DFT-PBEsol gives fluorite-type cobalt disilicide (biaxially strained by -1.5% in the (001) plane) a wavenumber of the lowest-lying optical phonon at the Brillouin zone centre (negative if imaginary) of 326.6 cm-1. MACE-MPA-0 (machine-learned potential) gives ScFeO3 [R32] (remark: not the ground state) a wavenumber of the lowest-lying optical phonon at the Brillouin zone centre (negative if imaginary) of 129.3 cm-1. PET-OMAD-S (machine-learned potential) gives In4GaAlAs6 [P3m1] a wavenumber of the lowest-lying optical phonon at the Brillouin zone centre (negative if imaginary) of 28.49 cm-1. PET-OMAD-S (machine-learned potential) gives HfPd [Cmcm] a wavenumber of the lowest-lying optical phonon at the Brillouin zone centre (negative if imaginary) of 90.35 cm-1. MACE-MPA-0+D3(BJ) (machine-learned potential) gives ordered ZnGe0.25Si0.75As2 [P-4] a wavenumber of the lowest-lying optical phonon at the Brillouin zone centre (negative if imaginary) of 61.06 cm-1. DFT-r2SCAN predicts that α-MgH2 [P42/mnm] has a wavenumber of the lowest-lying optical phonon at the Brillouin zone centre (negative if imaginary) of 196.5 cm-1 and a one-third of the trace of the high-frequency dielectric tensor of 3.631. PET-MAD-S 1.6+D3(BJ) (machine-learned potential) predicts that BiTeBr (bismuth telluride bromide) [P63mc] has a wavenumber of the lowest-lying optical phonon at the Brillouin zone centre (negative if imaginary) of 19.69 cm-1. DFT-PBEsol gives ordered Ga0.25Al0.75N [P-43m] (biaxially strained by +0.8% in the (001) plane) a wavenumber of the lowest-lying optical phonon at the Brillouin zone centre (negative if imaginary) of 242.7 cm-1, a one-third of the trace of the high-frequency dielectric tensor of 4.924, an isotropically averaged refractive index n(λ → ∞) of 2.219 and a refractive index difference ne − no of 0.002.